melt-quenched amorphous InGaZnO4 (quench rate 3 K/ps), O atom (bonded to 2 In, 1 Ga and 1 Zn; 3.23 Å from the defect) at interstitial H (charge -1; as a hydroxyl; nearest metals Ga at 2.4 Å, Zn at 2.6 Å, Ga at 2.6 Å, In at 2.7 Å and In at 2.9 Å); HSE06 on r2SCAN geometries (remark: such values missed their lab check; a learned potential made the glass; metals trap two of the electrons, and in HSE06 such forms are almost never as stable as charge +1; includes a lasting rearrangement of the glass); quadrupole coupling C_Q of ¹⁷O 1.82 MHz